Simulation summary

Within HSE06-D3(BJ)//r2SCAN+rVV10, the reaction O-H* + MoF6 → O-MoF5* + HF at a full inhibitor layer of acetic acid (bound by AcOH + OH* → C2H3O2* + H2O; 3.4 per nm²) on amorphous SiO₂ with 4.1 OH/nm² (1.45 nm² cell) (remark: not checked against measurements; one patch of a glass that a learned potential made; the slab has a lower form) is found to have an apparent activation energy relative to the separated reactants of 1.86 eV, an activation barrier from the adsorbed state of 2.22 eV, an energy of the adsorbed products relative to the separated reactants of 1.36 eV and a net reaction energy with reactants and products at infinite separation of 1.02 eV.

Within rev-vdW-DF2//r2SCAN+rVV10, the reaction HfCp(NMe2)3 → Hf(C5H5)(NMe2)2* + NMe2* (HfCp(NMe2)3 = (cyclopentadienyl)tris(dimethylamido)hafnium) at a full inhibitor layer of acetic acid (bound by AcOH → C2H3O2* + ½ H2; 7.4 per nm²) on bare (110) face of tungsten (1.48 nm² cell) (remark: not checked against measurements; from a constrained structure, not a true saddle; the inhibitors move aside, over an unknown barrier) is found to have an apparent activation energy relative to the separated reactants of 7.49 eV, an activation barrier from the adsorbed state of 8.00 eV and a ΔETS, inhibited minus uninhibited surface, each at its best site of 9.87 eV.

The reaction O-H* + MoOF4 → O-MoOF3* + HF on amorphous HfO₂ with 6.7 OH/nm² (1.19 nm² cell) was studied in rev-vdW-DF2//r2SCAN+rVV10 (remark: r2SCAN+rVV10 missed its lab check on barriers; one patch of a glass that a learned potential made; the products lie above the transition state; the saddle covers only part of the step), where its apparent activation energy relative to the separated reactants equals -1.23 eV.

The reaction HfCl4 → HfCl3* + Cl* at a full inhibitor layer of butylphosphonic acid (bound by BuPO3H2 → PC4H10O3* + ½ H2; 5.7 per nm²) on bare (0001) face of ruthenium (1.57 nm² cell) was studied in rev-vdW-DF2//r2SCAN+rVV10 (remark: not checked against measurements; a higher saddle may lie on the way; an inhibitor lifts off the surface, over an unknown barrier; from a constrained structure, not a true saddle; includes a rearrangement of the surface; the inhibitors move aside, over an unknown barrier; the reference layer relaxed to a lower form), where its apparent activation energy relative to the separated reactants equals 1.70 eV, its activation barrier from the adsorbed state equals 2.08 eV and its ΔETS, inhibited minus uninhibited surface, each at its best site equals 4.03 eV.

Within r2SCAN+rVV10, the reaction Mo(CO)6 → Mo(CO)5* + CO at a full inhibitor layer of HCOOH (bound by HCOOH + NH2* → CHO2* + NH3; 4.3 per nm²), less one molecule per cell, on a-Si₃N₄ with an areal density of 4.3 per nm² for NH₂ and 4.3 per nm² for NH (1.16 nm² cell) (remark: not checked against measurements; its edge-sharing tetrahedra may be unusually reactive; one patch of a glass that a learned potential made; the slab has a lower form) is found to have an apparent activation energy relative to the separated reactants of 0.72 eV, an activation barrier from the adsorbed state of 1.39 eV, a ΔETS, inhibited minus uninhibited surface, each at its best site of 0.18 eV, an energy of the adsorbed products relative to the separated reactants of 0.04 eV and a net reaction energy with reactants and products at infinite separation of 0.30 eV.

Within optB88-vdW//r2SCAN+rVV10, the reaction RuO4 → RuO3* + O* at a full inhibitor layer of N,N-dimethylaniline (bound by PhNMe2 → C8H10N* + ½ H2; 2.2 per nm²), less one molecule per cell, on clean TiN(100) (1.78 nm² cell) (remark: not checked against measurements; from a constrained structure, not a true saddle; its electronic state is in doubt) is found to have an apparent activation energy relative to the separated reactants of -7.67 eV and a ΔETS, inhibited minus uninhibited surface, each at its best site of -1.60 eV.

The reaction O-H* + MoCl5 → O-MoCl4* + HCl at a full inhibitor layer of methanethiol (bound by MeSH + OH* → CH3S* + H2O; 4.5 per nm²), less one molecule per cell, on amorphous Al₂O₃ with 7.2 OH/nm² (1.11 nm² cell) was studied in HSE06-D3(BJ)//r2SCAN+rVV10 (remark: not checked against measurements; an unconfirmed saddle; one patch of a glass that a learned potential made; the slab has a lower form), where its apparent activation energy relative to the separated reactants equals 0.27 eV, its activation barrier from the adsorbed state equals 2.22 eV and its ΔETS, inhibited minus uninhibited surface, each at its best site equals 1.72 eV.

The reaction HfCl4 → HfCl3* + Cl* at a full inhibitor layer of pyridine (bound by pyridine → C5H4N* + ½ H2; 4.6 per nm²) on bare (110) face of molybdenum (1.54 nm² cell) was studied in r2SCAN+rVV10 (remark: not checked against measurements), where its apparent activation energy relative to the separated reactants equals 0.65 eV, its activation barrier from the adsorbed state equals 1.13 eV and its ΔETS, inhibited minus uninhibited surface, each at its best site equals 3.84 eV.

Within optB88-vdW//r2SCAN+rVV10, the reaction RuO4 → RuO3* + O* at a full inhibitor layer of 1,3-dimethylimidazol-2-ylidene (bound by IMe → C5H7N2* + ½ H2; 3.4 per nm²) on bare (111) face of copper (1.48 nm² cell) (remark: not checked against measurements; the inhibitors move aside, over an unknown barrier) is found to have an apparent activation energy relative to the separated reactants of -1.70 eV, an activation barrier from the adsorbed state of 0.92 eV, a ΔETS, inhibited minus uninhibited surface, each at its best site of 0.19 eV and an energy of the adsorbed products relative to the separated reactants of -2.25 eV.